{"compound": "trigonal ordered AlSe₀.₅S₀.₅", "space_group": "#156", "method": "LDA", "calculated band gap [eV]": 1.04}